First-principles data

Formula & System & Method & Remark & Initial-state Zn 1s binding energy relative to the average for zinc in the defect-free film [eV] & Initial-state Zn 1s core-level binding energy shift relative to the same atom in the defect-free structure [eV] \\
\hline
InGaZnO$_{4}$ (amorphous, low density, 5.24 g/cm³) & Zn atom (bonded to 4 O; 3.89 Å from the defect) at an O vacancy holding one H (charge +1; as H on metal; the missing O was bonded to 1 In, 1 Ga and 1 Zn; nearest metals Ga at 1.5 Å, Zn at 2.4 Å, In at 3.3 Å, Zn at 3.4 Å and Zn at 3.4 Å) & r²SCAN & not checked against measurements; a learned potential made the glass; without the cell's charged background, about 0.2 eV higher per unit of positive charge; with the core hole its sign may differ & 0.31 & 0.10 \\